Within LDA, Os4IrCoSi2 in P-4m2 is found to have an elastic constant C33 of 505.6 GPa, an elastic constant C44 of 144.4 GPa, a Poisson's ratio (Hill average) of 0.350, a longitudinal speed of sound in a polycrystal of 5.410 km/s, a transverse speed of sound in a polycrystal of 2.598 km/s and an elastic Debye temperature of 371.6 K.

A7 P in R-3m (+1% [1-100] uniaxial strain) was studied in N12, where its density of states within about 0.2 eV of the Fermi level equals 0.143 states/eV per atom.

tetragonal ordered Mg0.5Hg0.5GeP2 in I-4 (+2.4% [001] uniaxial strain) was studied in PBEsol, where its volume equals 22.1 Å³/atom.

cubic ScPb2TaO6 was studied in AM05, where its mean electron mass equals 0.27 m_e.